Simulation summary

rhombohedral Ca1 O8 Pd4 in R-3m, +3% biaxial strain in the (0001) plane by MACE-MPA-0 (machine-learned potential) → volume 14.9 Å³ per atom
tetragonal S2 Sc2 Te1 in I4/mmm by SevenNet-l3i5 (machine-learned potential) → ΔHf -1.37 eV atom⁻¹
monoclinic Ca3 Mn2 N4 in C2/m, spins ferromagnetic by vdW-DF-cx (remark: doubtful: it includes the strain energy of another functional's geometry) → ΔHf -0.91 eV atom⁻¹
cubic Li1 Os1 Sn1 V1 in F-43m by optB88-vdW → νH 0.356, longitudinal acoustic velocity (polycrystalline average) 4.771 km s⁻¹, speed of sound (shear waves, polycrystal) 2.257 km s⁻¹, ΘD (elastic) 306.3 K